First-principles data

Compound & Space group & System & Functional & Calculated bandgap [eV] \\
\hline
YRhNi & No. 74 & - & HISS & 0.0 \\
SnAu$_{2}$Sb & No. 6 & - & HSE06 hybrid DFT & 0.0 \\
MoTiSi$_{3}$C$_{5}$ & No. 156 & - & WC & 0.0 \\
GeSi$_{5}$ & No. 44 & - & HSE12s & 1.1 \\
NbMoSe$_{3}$Te & No. 156 & -1% biaxial strain in the (0001) plane & HSE06+D3(BJ) & 0.0 \\
Mg$_{4}$ZnCdS$_{6}$ & No. 12 & at 5 GPa & HSE06 hybrid DFT & 2.7 \\
Ag$_{2}$Bi$_{2}$S$_{3}$Se & No. 5 & on the lattice of Ag2Tl2S3Se & AK13 & 1.2 \\
Sn3TeSe5 & R3 & -0.75% biaxial strain in the (0001) plane & DD-r²SCANH & 1.0 \\
GaSb$_{3}$STe$_{5}$ & No. 160 & at 4 GPa & rVV10 & 0.0 \\
SrPbSO$_{6}$ & No. 149 & - & DSH & 4.5 \\
Al$_{3}$SbTe$_{2}$ & No. 12 & - & DFT-LDA & 0.0 \\
Pb2CdO2Cl2 & C2/m & - & HSE06 hybrid DFT & 3.3 \\